Calculated properties

Task: estimate the DFT (PBEsol) result for In diffusion in bulk Ir (remark: the same calculation in r2SCAN missed its lab check).
Answer: E(substitutional In) − E(most stable In state there) 0.00 eV and energy of the In–vacancy complex on Ir sites above the most stable In configuration there 1.52 eV